{"compound": "ZnCdAl4O8", "space_group": "F-43m", "system": "at 8 GPa", "method": "MS1", "calculated VBM–CBM gap [eV]": 3.92}
{"compound": "Fe2 Mn3 Ni2", "space_group": "Imm2", "system": "at 15 GPa", "method": "HISS", "calculated VBM–CBM gap [eV]": 0.00}